Within r2SCAN+rVV10//rev-vdW-DF2, the reaction Ru(dmbd)(CO)3(g) + 3 CH3OH(g) → Ru(s) + dmbd(g) + 3/2 CO2(g) + 3 HCHO(g) + 3/2 CH4(g) (dmbd: 2,3-dimethylbutadiene) (remark: this method missed its lab check, putting depositions too far uphill) is found to have an electronic reaction energy ΔE_r of 1.35 eV, a ΔG_rxn (200 °C, each gas at 1 bar) of -0.83 eV, a ΔG_rxn (300 °C, each gas at 1 bar) of -1.21 eV and a ΔG_rxn (400 °C, each gas at 1 bar) of -1.59 eV. the reaction MoCp(CO)2(NO)(g) + 3 O2(g) → Mo(s) + 3 CO2(g) + HCN(g) + 3 CO(g) + 2 H2(g) was studied in r2SCAN+rVV10//rev-vdW-DF2 (remark: this method missed its lab check, putting depositions too far uphill), where its electronic reaction energy ΔE_r equals -8.57 eV, its ΔG_rxn (200 °C, each gas at 1 bar) equals -12.35 eV, its ΔG_rxn (300 °C, each gas at 1 bar) equals -13.03 eV and its ΔG_rxn (400 °C, each gas at 1 bar) equals -13.71 eV.